Calculated properties

- cubic Ba₂CrRuO₆ (Fm3̄m), start: r²SCAN: DFT (r²SCAN) band gap of the r2SCAN run from which G0W0 starts 0.94 eV
- tetragonal SrFeReN₄ (P4̄2c): DFT (r2SCAN) energy of formation -0.36 eV/atom
- orthorhombic BaSrPtH₆ (Aea2): DFT (r2SCAN) net moment 0.00 μB/atom
- orthorhombic PbReO₄Cl (Pmn2₁): hybrid DFT (HSE06) calculated band gap 4.55 eV
- monoclinic Hf₂SiO₆ (C2/c): DFT (PBE) net moment 0.00 μB/atom
- orthorhombic U₂O₂Cl₅ (Cmcm): DFT (r2SCAN) net moment 0.33 μB/atom
- V5GeB2 (I4/mcm): DFT (r2SCAN) energy of formation -0.68 eV/atom
- orthorhombic Li₇Si₂O₆(AsO₄) (Pmn2₁): hybrid DFT (HSE06) calculated least direct gap 6.90 eV
- BaI2 (Cmce): DFT (PBE) net moment 0.00 μB/atom
- LaNi3B (Imma): DFT (r2SCAN) bulk modulus 127 GPa
- tetragonal TlNi₂Se₂ (I4/mmm), spin-unpolarized: r²SCAN+rVV10 energy of formation -0.29 eV/atom
- RbNaGd2O4 (Cmcm): DFT (PBE) largest atomic moment 6.77 μB, magnetisation 0.00 T, lead of parallel spins over the best other order -5.9 meV per magnetic atom